## bare Pt(111) slab, surface Pt atom (bonded to 9 Pt, and to Cl and Ti of the adsorbate; 0.1 Å above the adsorbate-free surface's top heavy atom; one of 2 alike) beside the adsorbed product of the step TiCl4 → TiCl3* + Cl*, θ = 0.94 nm⁻²
r2SCAN+rVV10 results
remark: the program warned about the relaxation's electronic state; the product may have lower forms
smallest bonded Pt–Pt distance: 2.77 Å
largest bonded Pt–Pt distance: 2.87 Å
substrate–adsorbate bond distance d(Pt–Cl): 2.64 Å
substrate–adsorbate bond distance d(Pt–Ti): 2.95 Å